Computed values

1. GaFe3N4 [P-43m]: rSCAN (remark: doubtful: it includes the strain energy of another functional's geometry) enthalpy of mixing ΔH$_{mix}$ from the F$\bar{4}$3m end members GaN and FeN 212.4 meV atom⁻¹